With HISS, we obtain for Ga on Zn's site next to a vacancy of O in InGaZnO4 in P2/m (with its cations ordered, on the O site with 3 In + 1 Zn neighbours at a mean 2.12 Å, net spin 0 μB at charge +3 and 1 μB at charge +2) (remark: one charge is never the lowest (negative U); the pair isn't bound at some charges; such values missed their lab check) a reorganisation energy λ for q = +3, starting at the q = +2 equilibrium geometry of 1.12 eV, a Huang–Rhys factor in charge state +3, starting from the geometry of charge state +2 of 43, a 1D effective phonon energy ħΩ, charge +3, +3/+2 CCD of 22 meV, a 1D effective phonon energy ħΩ, charge +2, +3/+2 CCD of 22 meV and a 0 K emission peak width (FWHM) for capture of a VBM hole by the +2 charge state of 0.46 eV. Calculations on the iridium interstitial in gallium nitride GaN (net spin 0 μB at charge +3 and 1 μB at charge +2, in a metastable form at charge +2) with HISS (remark: one charge is never the lowest (negative U); such values missed their lab check) yield a reorganisation energy λ for q = +3, starting at the q = +2 equilibrium geometry of 1.19 eV, a Huang–Rhys factor in charge state +3, starting from the geometry of charge state +2 of 32, a 1D effective phonon energy ħΩ, charge +3, +3/+2 CCD of 34 meV, a reorganisation energy λ for q = +2, starting at the q = +3 equilibrium geometry of 1.11 eV, a Huang–Rhys factor in charge state +2, starting from the geometry of charge state +3 of 33 and a 1D effective phonon energy ħΩ, charge +2, +3/+2 CCD of 31 meV. With HSE06, we obtain for a substitutional rhodium impurity at the hafnium site in monoclinic HfO2 in P2_1/c (net spin 3 μB at charge +2 and 2 μB at charge +1) (remark: the same atoms are lower as another defect; the spin is unsure; from an extrapolated curve; such values missed their lab check) a reorganisation energy λ for q = +2, starting at the q = +1 equilibrium geometry of 0.94 eV and a Huang–Rhys factor in charge state +2, starting from the geometry of charge state +1 of 29. With HSE06, we obtain for a complex of the hydrogen interstitial and substitutional antimony in Si (net spin 0 μB at charge +2 and 1 μB at charge +1) (remark: one charge is never the lowest (negative U); the pair isn't bound at some charges; such values missed their lab check) a reorganisation energy λ for q = +2, starting at the q = +1 equilibrium geometry of 0.06 eV, a Huang–Rhys factor in charge state +2, starting from the geometry of charge state +1 of 2.5, a 1D effective phonon energy ħΩ, charge +2, +2/+1 CCD of 25 meV, a reorganisation energy λ for q = +1, starting at the q = +2 equilibrium geometry of 0.07 eV, a Huang–Rhys factor in charge state +1, starting from the geometry of charge state +2 of 2.3 and a 1D effective phonon energy ħΩ, charge +1, +2/+1 CCD of 28 meV. Calculations on a complex of the hydrogen interstitial and the fluorine interstitial in alpha-quartz SiO2 in P3_221 (net spin 1 μB at charge +1 and 0 μB at charge 0, in a metastable form at charge +1) with DD-r2SCAN (remark: from an extrapolated curve; such values missed their lab check) yield a reorganisation energy λ for q = +1, starting at the q = 0 equilibrium geometry of 1.59 eV and a Huang–Rhys factor in charge state +1, starting from the geometry of charge state 0 of 43. With DD-r2SCAN, we obtain for a substitutional rhodium impurity at the zirconium site in monoclinic ZrO2 in P2_1/c (net spin 2 μB at charge +1 and 1 μB at charge 0) (remark: such values missed their lab check) a reorganisation energy λ for q = +1, starting at the q = 0 equilibrium geometry of 0.78 eV, a Huang–Rhys factor in charge state +1, starting from the geometry of charge state 0 of 18, a 1D effective phonon energy ħΩ, charge +1, +1/0 CCD of 36 meV, a reorganisation energy λ for q = 0, starting at the q = +1 equilibrium geometry of 0.91 eV, a Huang–Rhys factor in charge state 0, starting from the geometry of charge state +1 of 21 and a 1D effective phonon energy ħΩ, charge 0, +1/0 CCD of 36 meV. Calculations on a carbon divacancy in 4H-SiC in P6_3mc (on the hexagonal site of C and the quasi-cubic site of C, net spin 0 μB at charge +2 and 1 μB at charge +1) with r2SCAN (remark: such values missed their lab check) yield a reorganisation energy λ for q = +2, starting at the q = +1 equilibrium geometry of 0.48 eV, a Huang–Rhys factor in charge state +2, starting from the geometry of charge state +1 of 11, a 1D effective phonon energy ħΩ, charge +2, +2/+1 CCD of 39 meV, a reorganisation energy λ for q = +1, starting at the q = +2 equilibrium geometry of 0.53 eV, a Huang–Rhys factor in charge state +1, starting from the geometry of charge state +2 of 11 and a 1D effective phonon energy ħΩ, charge +1, +2/+1 CCD of 43 meV. Calculations on a substitutional bismuth impurity at the silicon site in β-Si3N4 (net spin 0 μB at charge +1 and 1 μB at charge 0) with DD-r2SCAN (remark: one charge is never the lowest (negative U); such values missed their lab check) yield a reorganisation energy λ for q = +1, starting at the q = 0 equilibrium geometry of 0.90 eV, a Huang–Rhys factor in charge state +1, starting from the geometry of charge state 0 of 13, a 1D effective phonon energy ħΩ, charge +1, +1/0 CCD of 62 meV, a reorganisation energy λ for q = 0, starting at the q = +1 equilibrium geometry of 0.95 eV, a Huang–Rhys factor in charge state 0, starting from the geometry of charge state +1 of 14 and a 1D effective phonon energy ħΩ, charge 0, +1/0 CCD of 59 meV. With r2SCAN, we obtain for a substitutional rhodium impurity at the aluminum site in alpha-Al2O3 in R-3c (net spin 0 μB at charge 0 and 1 μB at charge -1) (remark: such values missed their lab check) a reorganisation energy λ for q = 0, starting at the q = -1 equilibrium geometry of 1.46 eV, a Huang–Rhys factor in charge state 0, starting from the geometry of charge state -1 of 20, a 1D effective phonon energy ħΩ, charge 0, 0/-1 CCD of 67 meV, a reorganisation energy λ for q = -1, starting at the q = 0 equilibrium geometry of 1.51 eV, a Huang–Rhys factor in charge state -1, starting from the geometry of charge state 0 of 22 and a 1D effective phonon energy ħΩ, charge -1, 0/-1 CCD of 63 meV. With HISS, we obtain for a phosphorus vacancy defect in indium phosphide InP (net spin 1 μB at charge +2 and 0 μB at charge +1) (remark: one charge is never the lowest (negative U); from an extrapolated curve; such values missed their lab check) a reorganisation energy λ for q = +2, starting at the q = +1 equilibrium geometry of 0.77 eV. With DD-r2SCAN, we obtain for a germanium self-interstitial in Ge (net spin 0 μB at charge +2 and 1 μB at charge +1) (remark: one charge is never the lowest (negative U); from an extrapolated curve; such values missed their lab check) a reorganisation energy λ for q = +1, starting at the q = +2 equilibrium geometry of 0.41 eV. With DD-r2SCAN, we obtain for a substitutional technetium impurity at the gallium site in β-Ga2O3 (on the Ga site with 6 O neighbours at a mean 2.00 Å, net spin 2 μB at charge +2 and 3 μB at charge +1) (remark: such values missed their lab check) a reorganisation energy λ for q = +2, starting at the q = +1 equilibrium geometry of 0.97 eV, a Huang–Rhys factor in charge state +2, starting from the geometry of charge state +1 of 20, a 1D effective phonon energy ħΩ, charge +2, +2/+1 CCD of 41 meV, a reorganisation energy λ for q = +1, starting at the q = +2 equilibrium geometry of 1.08 eV, a Huang–Rhys factor in charge state +1, starting from the geometry of charge state +2 of 22 and a 1D effective phonon energy ħΩ, charge +1, +2/+1 CCD of 43 meV.